Within DFT-PBEsol, monoclinic MoInO4(001) surface [P21/c, No. 14] (7.3 Å slab) is found to have an average distance from each atom to its closest neighbor of 1.889 Å, a z_max − z_min of the slab's atomic positions of 7.029 Å and a shortest interatomic distance of 1.701 Å. Within vdW-DF2, a Pb dopant on a Ga site (site 4 of 4) in rhombohedral Ga4BNP4 [R3m, No. 160] (1/12 substitution) (remark: doubtful: the moment doesn't fit the electron count, so bands are partly filled on this k-mesh) is found to have a net magnetic moment of the simulation cell (spin only) of 0.751 Bohr magnetons and a largest on-site spin moment of 0.155 Bohr magnetons. A neutral S-site vacancy in trigonal SnGe2STe2 [P3m1, No. 156] (periodic cell with 24 atoms) was studied in HSE12s, where its computed energy gap between occupied and unoccupied states equals 0.000 eV. Within DFT-PBEsol, monoclinic Co3In2O8(110) surface [C2/m, No. 12] (4.9 Å slab) is found to have a work function of 5.3 eV. Within DFT (r2SCAN), ScMnCo2C [P2/m] is found to have a density of states within about 0.4 eV of the Fermi energy of 0.647 states/eV per atom, a spin polarization around the Fermi energy of -6.90 % and a largest on-site spin moment of 2.209 Bohr magnetons. A two-dimensional crystal of monoclinic NbMo3S4Se4 [Cm, No. 8] (2 layers thick) was studied in r2SCAN+D3(BJ), where its density of states within about 0.2 eV of the Fermi energy equals 0.304 states/eV per atom. Within hybrid DFT (HSE06), Cs4BaCaCl4IBr3 [Amm2] is found to have a V/N of 43 Å³ per atom. Within hybrid DFT (HSE06), hexagonal TiIrGe [P-6m2, No. 187] is found to have a density of states within about 0.2 eV of the Fermi energy of 0.517 states/eV per atom and a Fermi-surface average of vF of 5.438 10⁵ m/s.